r2SCAN meta-GGA predicts that rhombohedral CuCoS2 (R-3m, #166) has a formation enthalpy of -0.39 eV per atom. r2SCAN meta-GGA gives elpasolite Rb2NaScF6 a formation enthalpy of -3.59 eV per atom.